Mg3RbKGeP4 [P2, monoclinic], +2.4% uniaxial strain along [001]
functional: LDA
energy relative to the unstrained cell: 1.208 meV/atom
uniaxial stress, positive in tension: 0.646 GPa

cubic CdTe, +3% uniaxial strain along [110]
functional: r²SCAN+D4
energy relative to the unstrained cell: 3.678 meV/atom
uniaxial stress, positive in tension: 1.125 GPa

Al2Ag2Mg [C2/m, monoclinic], +3.6% biaxial strain in the (001) plane, other dimensions held
functional: r²SCAN+SOC
remark: doubtful
energy relative to the unstrained cell: 28.44 meV/atom

Zn2SSe [P3m1, trigonal], +2.25% uniaxial strain along [0001], other dimensions held
functional: MACE-MPA-0 (machine-learned potential)
energy relative to the unstrained cell: 4.167 meV/atom
uniaxial stress, positive in tension: 2.633 GPa

ZnBeS2 [R3m, rhombohedral], -1.6% biaxial strain in the (0001) plane
functional: GGA-PBEsol
energy relative to the unstrained cell: 5.371 meV/atom
mean in-plane stress, positive in tension: -2.987 GPa

BaGeAs2O8 [C2/m, monoclinic], -3% biaxial strain in the (001) plane
functional: rMS-RPBEl
energy relative to the unstrained cell: 16.15 meV/atom
mean in-plane stress, positive in tension: -5.536 GPa

Sc2SSe2 [Immm, orthorhombic], +3% biaxial strain in the (001) plane
functional: r²SCAN
energy relative to the unstrained cell: 19.10 meV/atom
mean in-plane stress, positive in tension: 4.283 GPa

Ni3RuSi8 [Pm-3m, cubic], +1.6% biaxial strain in the (001) plane
functional: GGA-PBEsol
remark: doubtful
energy relative to the unstrained cell: 2.856 meV/atom

GaAl4N5 [I4/m], +1.5% uniaxial strain along [001]
functional: r²SCAN
energy relative to the unstrained cell: 1.842 meV/atom
uniaxial stress, positive in tension: 4.723 GPa

CdSbP [C2, monoclinic], +1.5% uniaxial strain along [100]
functional: LDA
energy relative to the unstrained cell: 0.997 meV/atom
uniaxial stress, positive in tension: 0.807 GPa

hcp Co, +1.5% shear strain between [1-100] and [0001]
functional: PET-OMat-S (machine-learned potential)
energy relative to the unstrained cell: 0.608 meV/atom
shear stress: 1.206 GPa

WBa2O5 [Pnma, orthorhombic], +1.2% uniaxial strain along [100]
functional: GGA-PBEsol
energy relative to the unstrained cell: 0.674 meV/atom
uniaxial stress, positive in tension: 1.160 GPa

GaAlTe3 [Cc, monoclinic], +2% biaxial strain in the (100) plane, other dimensions held
functional: r²SCAN
energy relative to the unstrained cell: 4.771 meV/atom
mean in-plane stress, positive in tension: 1.099 GPa

BiCu2CsCl6 [R-3, rhombohedral], -3% uniaxial strain along [0001]
functional: r²SCAN
energy relative to the unstrained cell: 0.515 meV/atom
uniaxial stress, positive in tension: -0.141 GPa

Be4CdTe5 [I-4m2], +1.6% uniaxial strain along [001], other dimensions held
functional: GFN1-xTB (tight binding)
energy relative to the unstrained cell: 2.199 meV/atom
uniaxial stress, positive in tension: 1.848 GPa

scheelite-type ScVO4 [I41/a], +0.75% biaxial strain in the (001) plane
functional: PBEsol+U
energy relative to the unstrained cell: 1.094 meV/atom
mean in-plane stress, positive in tension: 2.496 GPa

ZrO2 [P42/nmc], +1% biaxial strain in the (100) plane
functional: GGA-PBEsol
energy relative to the unstrained cell: 1.748 meV/atom
mean in-plane stress, positive in tension: 2.788 GPa

Si4C3Ge [I-42m, tetragonal], +1% uniaxial strain along [110], other dimensions held
functional: PET-OMat-S (machine-learned potential)
energy relative to the unstrained cell: 1.261 meV/atom
uniaxial stress, positive in tension: 3.200 GPa

Cu2LiCsBr4 [I222, orthorhombic], +1% uniaxial strain along [100]
functional: GGA-PBEsol
energy relative to the unstrained cell: 0.133 meV/atom
uniaxial stress, positive in tension: 0.139 GPa

PdCs2H4 [P4_2/mnm, tetragonal], +1.2% uniaxial strain along [001]
functional: r²SCAN
energy relative to the unstrained cell: 0.138 meV/atom
uniaxial stress, positive in tension: 0.148 GPa

fcc Cu, +5.4% shear strain between [001] and [110]
functional: SevenNet-0 (machine-learned potential)
energy relative to the unstrained cell: 5.521 meV/atom
shear stress: 2.826 GPa

ZnCdMgO3 [P-3m1, trigonal], -2% uniaxial strain along [0001]
functional: r²SCAN
energy relative to the unstrained cell: 3.232 meV/atom
uniaxial stress, positive in tension: -4.791 GPa

AlGa4InSb6 [P3m1, trigonal], -4.5% uniaxial strain along [11-20], other dimensions held
functional: SOGGA
energy relative to the unstrained cell: 18.59 meV/atom
uniaxial stress, positive in tension: -4.648 GPa

zincblende BP [F-43m, cubic], -2.4% uniaxial strain along [001], other dimensions held
functional: r²SCAN+rVV10
energy relative to the unstrained cell: 7.941 meV/atom
uniaxial stress, positive in tension: -8.991 GPa